Calculations on an Y atom occupying a Zr lattice site (Y_{Zr}) in Ga3ZnZr2 [R-3m, No. 166] (1 out of 8) with r2SCAN meta-GGA yield a density of states within about 0.4 eV of the Fermi level of 0.446 states/eV per atom.
Calculations on MnCrTi2O8 [Cm, No. 8] with GGA-PBEsol yield a net moment of 0.42 μB per atom.
With PET-OMat-S (machine-learned potential), we obtain for Ga3InAg3 [P6_3/mmc, No. 194] an energy of formation of 0.03 eV per atom.
With GGA-PBEsol, we obtain for the Cu5Au4Ni (110) surface [P4/mmm, No. 123] (film thickness 4.1 Å) a density of states within about 0.2 eV of the Fermi level of 0.642 states/eV per atom.